Computed values

When the gas-phase dissociation nPr⁺ (rearranged) → C3H6 + H⁺ (parent molecule: propyl radical) is calculated with ωB97M-V//ωB97X-D3(BJ) (remark: not checked against measurements), the fragmentation energy at 0 K is 7.75 eV.